DFT results

Crystal, Symmetry, Method, "Energy of mixing ΔE_mix (reference states: KTlCl4 and NaTlCl4, both in space group I41/a) [meV per atom]"
KNaTl2Cl8, I-4, r2SCAN meta-GGA, 5.484